DFT results

Compound & Space group & System & Theory & Remark & Result \\
\hline
a-In–Ga–Zn–O with cation ratio In:Ga:Zn = 1:2:1 & - & O atom (bonded to 1 In and 2 Ga; 3.06 Å from the defect) at interstitial H (charge -1; as H on metal; nearest metals Ga at 1.5 Å, Ga at 2.6 Å, Ga at 2.8 Å, Ga at 3.4 Å and Zn at 3.4 Å) & r²SCAN & not checked against measurements; a learned potential made the glass; usually not the lowest form at this charge; includes a lasting rearrangement of the glass; without the cell's charged background, about 0.2 eV higher per unit of positive charge; with the core hole its sign may differ & initial-state contribution to the O 1s binding energy shift from the average over O atoms in the defect-free film 0.17 eV; initial-state oxygen 1s core-electron binding energy minus that of the same atom without the defect 0.24 eV \\
subsurface S interstitial in Si-terminated RhSi(011) with the MnP structure & - & axes b < a < c, 1.3 S atoms/nm², most stable site up to 2.15 Å deep & rev-vdW-DF2 & this method missed its lab check on pure metals; metastable, as a structure with a displaced host atom lies over 1 eV lower & energy of absorption of sulfur with respect to gaseous H2S minus H2 (negative when exothermic) 2.63 eV; energy relative to the S adatom 3.68 eV \\
reaction 2 MoCl4(g) + 8/3 (CH3)3CNH2(g) → Mo2N(s) + 8/3 CH3C(CH2)CH3(g) + 5/6 N2(g) + 8 HCl(g) & - & - & RPBE//rev-vdW-DF2 & this method missed its lab check, putting depositions too far uphill & reaction energy without zero-point or thermal corrections 4.02 eV; ΔG_rxn (200 °C, each gas at 1 bar) -1.36 eV; ΔG_rxn (300 °C, each gas at 1 bar) -2.27 eV; ΔG_rxn (400 °C, each gas at 1 bar) -3.19 eV \\
amorphous In-Ga-Zn oxide (In:Ga:Zn = 3:2:1) & - & In atom (bonded to 6 O; 3.21 Å from the defect) at an O vacancy holding two H (charge 0; as two H on metals; the missing O was bonded to 2 In and 1 Ga; nearest metals Ga at 2.0 Å, In at 2.0 Å, In at 2.2 Å, Ga at 3.2 Å and Ga at 3.4 Å) & LAK on r2SCAN geometries & such values missed their lab check, which had only other elements; a learned potential made the glass & C_Q(¹¹⁵In) -231 MHz \\
polar orthorhombic (Pca21) ZrO2 with N on 3.12% of the anion sites and Cl on 3.12% of the anion sites & - & stress-free, Zr32O60N2Cl2 cell, uniform polarization reversal through the tetragonal structure & r²SCAN & the same calculation in r2SCAN+rVV10 missed its lab check; real films switch at far lower fields & intrinsic E_c from the steepest slope of the path (forward) 9.9 MV/cm; intrinsic switching field from the maximum slope of the energy path, backward 10.5 MV/cm \\
Zn on Ga's site with added H near the interface of Al2O3 on cation-terminated In0.5Ga0.5As(001) & - & 3.4 Å into the In0.5Ga0.5As from interface 1, the upper cation-terminated (001) face of In0.5Ga0.5As against Al2O3 & HSE06 & one site in one model & net spin magnetic moment in charge state 0 0.00 μB \\
the gas-phase protolysis ReF6 + HI → ReF5I + HF & - & - & PBE0-D3(BJ)//ωB97X-D3(BJ) & the same calculation in ωB97M-V missed its lab check on activation energies; strong spin-orbit coupling is left out & Δ‡H at 298 K (doublet PES, referenced to separated reactants) 103.1 kJ/mol \\
hydroxylated α-Al2O3(0001), with 15.3 bridging OH per nm² & - & reaction O-H* + Sn(tBu)(NMe2)3 → O-Sn(tBu)(NMe2)2* + HNMe2 (first ligand exchange), 1.37 nm² cell & RPBE//r2SCAN+rVV10 & r2SCAN+rVV10 missed its lab check on barriers; a lower path may exist; includes a rearrangement after desorption & overall kinetic barrier (largest E_later − E_earlier over all pairs of states, counting desorption) 2.19 eV \\
Si & - & pair made of substitutional Se and substitutional Ga, q = 0, S = 1/2, approximately C_3v symmetry & DD-PBE0 on HSE06 geometries & probably depends on the cell's size & total spin-up minus spin-down population of the Ga atoms 0.03 electrons; total spin-up minus spin-down population of the Se atoms 0.04 electrons; total spin-up minus spin-down population of the Si atoms 0.94 electrons \\
InGaZnO4 (space group R3m) doped with 1.4×10²¹ cm⁻³ Re on 11.1% of the Zn sites & - & crystal with Ga and Zn on separate layers, periodic array of neutral dopants, at the pristine r2SCAN lattice, dopant site point group 1, spin-orbit coupling not included & TASK on r2SCAN geometries & the same calculation in HSE06 missed its lab check; another form is close in energy, and other methods may prefer it & E_F − E_V 3.985 eV; absorption-edge blueshift 1.308 eV; optical effective mass of electrons m*_opt 0.495 m_0; unscreened plasma frequency 1.95 eV \\
the gas-phase abstraction Sc(Me-amd)Cp2 + H → Sc(CH3NC(CH3)NCH2)Cp2 + H2 & - & Me-amd: N,N'-dimethylacetamidinate & PBE0-D3(BJ)//ωB97X-D3(BJ) & the same calculation in ωB97M-V missed its lab check on transition metals' reaction enthalpies & Δ_rH(298 K) -74.5 kJ/mol \\
Hf-on-Ga substitutional defect near the amorphous Al2O3/amorphous InGaZnO4 heterointerface & - & layer: amorphous InGaZnO4, distance from interface 2: 0.4 Å, bonded atoms: 5 O & HSE06 & one site in one model; shallow levels aren't counted & equilibrium charge state over the entire bandgap of amorphous InGaZnO4 1 e \\
atomic chlorine adsorbed on the Si-terminated (10-12) surface of NbSi2 with 6.5 preadsorbed bromine atoms per nm² & - & 1.53 nm² surface supercell & r2SCAN+rVV10//rev-vdW-DF2 & the same calculation in rev-vdW-DF2 missed its lab check on clean surfaces; the surface itself rearranges & binding energy to the surface (negative if bound) -2.98 eV; change in adsorption energy relative to the clean surface (positive = weaker binding) 0.84 eV \\
beta-Ga2O3 & - & pair made of a Ga self-interstitial and a Ca-on-Ga substitution, charge +2, on the Ga site with 4 O at 1.84 to 1.87 Å and the Ga site with 6 O at 1.94 to 2.07 Å, atom: Ga with 4 O at 1.77 to 1.89 Å, part of the defect & r2SCAN ΔSCF & such values missed their lab check, which had only other elements & Ga 2p core-level shift with respect to the site-averaged pristine bulk value 1.24 eV; initial-state term of ΔE_B(Ga 2p) (reference: mean over Ga sites in the perfect lattice) 1.40 eV; final-state term of the Ga 2p CLS (referenced to the mean of all Ga sites in the defect-free bulk) -0.16 eV \\
diamond (C) & - & pair made of H in an interstitial position and substitutional Ge, charge +1, C1 symmetry, local vibrational mode: the 2nd highest of 2 & r²SCAN & - & H→D isotope shift of the defect's harmonic vibrational frequency -229.4 cm^-1; harmonic frequency ratio r = ω(H)/ω(D) for deuterium substitution of the defect's hydrogen 1.163 \\
baddeleyite-type HfO2 & - & pair made of an Y-on-Hf substitution and a Nb-on-Hf substitution, charge -1, spin 1/2, about C1 symmetry, nucleus: Hf with 7 O at 2.04 to 2.24 Å, 3.4 Å from the atom with the most spin & r2SCAN on HSE06 geometries & hardly checked against measurements for such a metal; the isotropic part lacks core polarization & isotropic hyperfine coupling constant of ¹⁷⁷Hf 17.8 MHz; ¹⁷⁷Hf dipolar HFC A_dip (A∥ = A_iso + 2A_dip) 0.29 MHz \\
first transition state in aqueous cleavage of the Si-C bond of Si(OH)3-CH3 (cluster model of a low-k organosilicate) by HF2⁻ & - & 6 further explicit waters, etchant at 1 mol/L, associative path; at this point: Si-F forms & ωB97M-V/SMD//B3LYP-D4 & - & Wiberg bond index of the Si–C bond to the leaving group 0.79; IAO partial charge of the central Si 1.83 e; leaving C atom charge (IAO) -0.93 e; Si-F Wiberg bond order (forming bond) 0.17 \\
RuO4 adsorbed on Ge(100)-(2×1) with one OH and one H per dimer, all OH on the same side of the row & - & not dissociated, surface concentration 0.78E14 cm-2 & r2SCAN+rVV10 in VASP & not checked against measurements; the gap nearly closes, so it's sensitive to the cell and method; at best metastable, as a reacted form is lower in r2SCAN+rVV10 & ΔE_ads (negative means binding) -0.82 eV \\
aqueous cleavage of the Si-Br bond of Si(SiH3)3-Br (a cluster model of silicon after a halogen's etch) by HO2⁻ (keeping its O-O bond) & - & 3 extra explicit H2O, [etchant] = 1 M, associative pathway & r2SCAN-D4/SMD//B3LYP-D4 & this method missed its lab check; the change with temperature is unreliable; rough, as its top isn't a saddle & log10(k_Eyring/s⁻¹) per bond at 80 °C with 1 mol/L etchant 8.7 \\
GaN & - & pair made of a S-on-N substitution and a Cd-on-Ga substitution, charge 0, Cs symmetry, local vibrational mode: the 2nd highest of 3, in a phonon gap & PBEsol at r2SCAN's lattice & its lab check passed, but had no case like this & harmonic vibrational frequency 409 cm^-1 \\
amorphous In-Ga-Zn oxide (In:Ga:Zn = 1:1:2) & - & O atom (bonded to 1 Ga and 2 Zn; 2.90 Å from the defect) at an O vacancy holding two H (charge +2; as one H on metal and a hydroxyl; the missing O was bonded to 1 Ga and 2 Zn; nearest metals Ga at 1.9 Å, Zn at 2.0 Å, Zn at 2.5 Å, Ga at 3.3 Å and Zn at 3.4 Å) & r²SCAN & not checked against measurements; a learned potential made the glass; without the cell's charged background, about 0.2 eV higher per unit of positive charge; with the core hole its sign may differ & initial-state contribution to the O 1s binding energy shift from the average over O atoms in the defect-free film -0.05 eV; initial-state oxygen 1s core-electron binding energy minus that of the same atom without the defect 0.25 eV \\
gaseous Sb(OH)(OiPr)2⁺ & - & doublet, cation of: hydroxodiisopropoxoantimony & ωB97X-D3(BJ) & - & lowest Hirshfeld spin population on one isopropoxo ligand 0.00; highest Hirshfeld spin population on one isopropoxo ligand 0.97 \\
4H-SiC & - & Ca-on-Si substitution, 4H polytype, charge -1, spin 1/2, on the quasi-cubic site of Si, about Cs symmetry, nucleus: Si with 4 C at 1.87 to 1.89 Å, 3.21 Å from the atom with the most spin & HSE06 & rough, as it's sensitive to the k-mesh; the isotropic part lacks core polarization & smallest-magnitude principal value of the ²⁹Si hyperfine tensor -4.52 MHz; ²⁹Si hyperfine parameter A_2 (principal values ordered by magnitude) -4.93 MHz; largest-magnitude principal component of A(²⁹Si) -6.92 MHz \\
Ti2AlC & P63/mmc & He trapped at a vacancy of C, He next to 3 Ti & PBEsol on rescaled r2SCAN geometries & not checked against measurements & binding energy of interstitial helium to the vacancy excluding ZPE (positive for attraction) 0.33 eV; E_b(He–vacancy) for interstitial He (positive = bound, incl. r²SCAN ZPE) 0.31 eV \\
orthorhombic TiSi2 & Cmcm, #63 & Sc diffusion via vacancies, on the Ti site, paired with a V_Ti, axes a < c < b & r²SCAN & - & Bader charge on Sc in the most stable configuration 1.37 e; local magnetic moment on Sc in the most stable configuration 0 μB; relaxation volume in the lowest-energy state 1.1 Å^3; shortest Sc-Si distance in the lowest-energy state 2.62 Å; shortest Sc-Ti distance in the lowest-energy state 3.30 Å \\
single Sn atom adsorbed at the B step edge (triangular microfacet) of Ru(0001) & - & - & PBEsol & - & distance to the nearest Ru atom at the step's foot 2.74 Å; Bader charge at the foot of the step 0.31 e; magnitude of the Hirshfeld spin moment at the step's foot 0.00 μB \\
a-In–Ga–Zn–O with cation ratio In:Ga:Zn = 2:1:3 & - & O atom (bonded to 2 In and 2 Zn at 1.93 to 2.19 Å), defect-free, melt-quenched sample 7 & LAK on r2SCAN geometries & such values missed their lab check; a learned potential made the glass; the sign means little, as η is near 1 & ¹⁷O quadrupolar coupling constant C_Q 2.15 MHz \\
tetragonal TiAl & P4/mmm, #123 & He trapped at a vacancy of Al, He (5 Ti, 7 Al nearby) with one Ti antisite on an Al site, solution energy with vacancy formation, μ_He = He gas, μ_Al = elemental Al & r2SCAN+rVV10 on rescaled r2SCAN geometries & not checked against measurements; run without spin, though r2SCAN would give the crystal moments & solution energy E_sol excluding zero-point energy 4.49 eV; ZPE-corrected solution energy (ZPE from r2SCAN) 4.55 eV \\
rutile SnO2 & - & Sc-on-Sn substitution, spin-polarized, total moment 2 μB at charge state +1 and 1 μB at charge state 0 & r²SCAN & a lower electronic state was found; one charge would lose its carrier to a band; depends on the cell's size; this method missed its lab check & charge-state transition level (0/1+) referenced to the VBM -0.33 eV; charge-state transition level (0/1+) under the CBM 2.11 eV \\
W adsorbed on the Si-terminated (112) surface of tetragonal WSi2 with 4.8 preadsorbed I atoms per nm² & - & 1.24 nm² surface supercell & r2SCAN+rVV10//rev-vdW-DF2 & the same calculation in rev-vdW-DF2 missed its lab check on clean surfaces & E_form relative to bulk W 0.22 eV; change in adsorption energy relative to the clean surface (positive = weaker binding) -1.30 eV \\
reactant complex of the gas-phase abstraction Ru(C2H5)Cp(CO)2 + O → Ru(CH3CH)Cp(CO)2 + OH & - & 2S+1 = 3 & ωB97M-V//ωB97X-D3(BJ) & not checked against measurements & 298 K enthalpy referenced to the isolated reactants -33.6 kJ/mol \\
added rhodium atom in densified amorphous SiO2 & - & q = 0 e, averaged over the simulation cells & r²SCAN & the glass is a bond-switching model & QTAIM charge of Rh at the start of migration 0.04 e; initial-state total magnetic moment for migration 1 μB; nearest-neighbour distance of Rh in the initial state of migration 1.97 Å; network deformation energy of the glass in the initial configuration of the diffusion hop 5.09 eV \\